DFT results

1. ZnSiP₂ (zinc silicon phosphide) (P3m1), (112̄0)-oriented surface, 3.7 Å thick layer: PBE+D3(BJ) ionization potential 5.8 eV